crystal	system	method	remark	(+3/+2) charge transition level above the a-In2O3 VBM [eV]	(+2/0) charge transition level above the a-In2O3 VBM [eV]
near-interface O vacancy with added NH, for a-HfO2 on a-In2O3	z = 2.4 Å into amorphous In2O3, with z = 0 at interface 1	HSE06	one site in one model; the glass itself may hold the carrier; the passivant doesn't stay bonded at the defect; includes a wider rearrangement of the stack; this method missed its lab check	1.74	1.80